We ran WC on a sheet of C and found that its work function is 4.6 eV.

When W6ReMo (P2/m) (2 + 2 superlattice) is calculated with PBEsol, the formation energy is 0.0 eV/atom.

When C$_2$HfN$_2$Zr$_3$ (Cmmm) (m/n superlattice, m = 1, n = 1) is calculated with MACE-MPA-0 (machine-learned potential), the shear modulus (Hill average) is 186.6 GPa, the Young's modulus (Hill average) is 454.8 GPa, the highest zone-centre vibration of the computed cell is 626.6 cm⁻¹, the Poisson's ratio (Hill average) is 0.218, the longitudinal speed of sound in a polycrystal is 7.843 km/s and the transverse speed of sound in a polycrystal is 4.707 km/s.

When PdPtSi$_2$ (P2$_1$/m) is calculated with r2SCAN+rVV10 (remark: doubtful: it includes the strain energy of another functional's geometry), the formation energy is -0.6 eV/atom.

When a sheet of MoS2 (two layers, parallel, S over S) is calculated with HSE06, the calculated band gap is 2.1 eV.

When PdPtGeSi (Pm) (1 + 1 superlattice) is calculated with r²SCAN, the density is 10.67 g/cm³, the mean distance to the nearest neighbour is 2.447 Å, the lattice constant a is 5.669 Å, the lattice constant b is 3.612 Å, the lattice constant c is 6.115 Å and the β of the conventional cell is 90.14 °.

In the lab, As2GeZn (I-42d) shows a hole mass of 0.4 m_e (chalcopyrite). We ran r²SCAN on chalcopyrite As$_2$GeZn and found that its hole mass (harmonic mean over directions) is 0.091 m_e.

When a sheet of S$_2$Zr (bilayer, 0° twist, S over deeper-lying S) is calculated with HSEsol, the calculated smallest direct gap is 2.492 eV.